crystal  symmetry  system  theory  calculated energy band gap [eV]
tantalum arsenide  P63/mmc, No. 194  (10-10)-oriented surface, 11.6 Å film  HSE06  0.00